DFT results

r²SCAN run on monoclinic GaZn3Li (space group P2_1/m, no. 11) finished: net spin moment = 0.00 μB/atom
r2SCAN's bands fitted to HSE06's (with spin-orbit coupling) run on cubic Zn3CdTe4 (space group P-43m, no. 215) finished: Eg used (HSE06+SOC) = 1.74 eV
r²SCAN run on Ba3MoO6 (space group Fm-3m) finished: heat of formation = -2.71 eV atom⁻¹
r²SCAN run on ZnBeTe2 (space group I-42d), temperature: 300 finished: κL along c at 300 K (r2SCAN-BTE) = 15.02 W/m-K